Calculated properties

1. amorphous In-Ga-Zn-O (In:Ga:Zn = 3:1:2), In atom (with a share of the trapped electrons; neighbours O at 2.12, 2.15, 2.27 and 2.39 Å; nearest metal In at 2.96 Å; 1.67 Å from the defect) at an O vacancy (charge 0; the missing O was bonded to 2 In and 1 Ga; nearest metals In at 1.7 Å, In at 1.9 Å, Ga at 2.3 Å, In at 3.3 Å and In at 3.7 Å): HSE06 on r²SCAN geometries (remark: such values missed their lab check, which had only other elements; a learned potential made the glass; it may ionize in a larger cell) ¹¹⁵In NQCC (C_Q) 284 MHz, asymmetry η_Q of the quadrupole coupling tensor 0.42
2. InGaZnO4 (amorphous), In atom (with a share of the trapped electrons; neighbours O at 2.18, 2.19, 2.33, 2.35 and 2.49 Å; nearest metal In at 2.94 Å; 5.32 Å from the defect) at interstitial H (charge -1; as a hydroxyl; nearest metals Zn at 2.3 Å, Ga at 2.4 Å, Zn at 2.6 Å, Ga at 2.7 Å and Zn at 2.7 Å): HSE06 on r²SCAN geometries (remark: such values missed their lab check, which had only other elements; a learned potential made the glass; the structure isn't a minimum in HSE06; it may ionize in a larger cell; metals trap two of the electrons, and in HSE06 such forms are almost never as stable as charge +1; includes a lasting rearrangement of the glass) ¹¹⁵In NQCC (C_Q) 205 MHz, asymmetry η_Q of the quadrupole coupling tensor 0.79
3. In2O3 (amorphous), In atom (bonded to 5 O; 3.92 Å from the defect) at interstitial H (charge +1; as a hydroxyl; nearest metals In at 2.5 Å, In at 2.6 Å, In at 2.9 Å, In at 3.1 Å and In at 3.3 Å): LAK on r²SCAN geometries (remark: such values missed their lab check, which had only other elements; a learned potential made the glass; the structure isn't a minimum in HSE06; the sign means little, as η is near 1) ¹¹⁵In NQCC (C_Q) 193 MHz
4. amorphous In-Ga-Zn-O (In:Ga:Zn = 4:2:3), In atom (bonded to 6 O; 3.96 Å from the defect) at interstitial H (charge +1; as a hydroxyl; nearest metals In at 2.6 Å, In at 2.6 Å, In at 2.7 Å, Ga at 2.8 Å and In at 3.0 Å): HSE06 on r²SCAN geometries (remark: such values missed their lab check, which had only other elements; a learned potential made the glass) ¹¹⁵In NQCC (C_Q) 202 MHz
5. amorphous In-Ga-Zn oxide (In:Ga:Zn = 5:1:3), In atom (bonded to 6 O at 2.13 to 2.32 Å), defect-free, quenched sample 4: r²SCAN with semicore states (remark: such values missed their lab check, which had only other elements; a learned potential made the glass) ¹¹⁵In NQCC (C_Q) 116 MHz
6. amorphous In-Ga-Zn-O (In:Ga:Zn = 2:2:1), In atom (bonded to 6 O; 2.90 Å from the defect) at interstitial H (charge +1; as a hydroxyl; nearest metals Ga at 2.5 Å, In at 2.7 Å, Ga at 2.8 Å, Zn at 2.8 Å and In at 2.9 Å): LAK on r²SCAN geometries (remark: such values missed their lab check, which had only other elements; a learned potential made the glass) ¹¹⁵In NQCC (C_Q) 92 MHz
7. amorphous In-Ga-Zn-O (In:Ga:Zn = 10:1:1), In atom (bonded to 6 O; 2.79 Å from the defect) at an O vacancy holding two H (charge +2; as one H on metal and a hydroxyl; the missing O was bonded to 4 In; nearest metals In at 2.1 Å, In at 2.2 Å, In at 2.3 Å, In at 2.3 Å and In at 3.4 Å): LAK on r²SCAN geometries (remark: such values missed their lab check, which had only other elements; a learned potential made the glass; the sign means little, as η is near 1) ¹¹⁵In NQCC (C_Q) 104 MHz
8. amorphous In-Ga-Zn oxide (In:Ga:Zn = 3:1:1), In atom (bonded to 6 O; 2.78 Å from the defect) at interstitial H (charge -1; as H on metal; nearest metals In at 1.8 Å, Ga at 1.9 Å, In at 2.8 Å, In at 3.0 Å and In at 3.2 Å): LAK on r²SCAN geometries (remark: such values missed their lab check, which had only other elements; a learned potential made the glass; usually not the lowest form at this charge) ¹¹⁵In NQCC (C_Q) -255 MHz
9. amorphous In-Ga-Zn-O (In:Ga:Zn = 4:1:1), In atom (bonded to 5 O; 3.99 Å from the defect) at an O vacancy holding one H (charge -1; as H on metal; the missing O was bonded to 2 In, 1 Ga and 1 Zn; nearest metals Zn at 1.8 Å, In at 1.8 Å, Zn at 2.5 Å, In at 2.7 Å and In at 3.5 Å): HSE06 on r²SCAN geometries (remark: such values missed their lab check, which had only other elements; a learned potential made the glass; it may ionize in a larger cell; metals trap two of the electrons, and in HSE06 such forms are almost never as stable as charge +1) ¹¹⁵In NQCC (C_Q) -273 MHz
10. amorphous indium gallium oxide with an atomic In:Ga ratio of 1:1, In atom (bonded to 6 O at 2.04 to 2.40 Å), melt-quench model no. 2, without defects: HSE06 on r²SCAN geometries (remark: such values missed their lab check, which had only other elements; a learned potential made the glass) ¹¹⁵In NQCC (C_Q) -367 MHz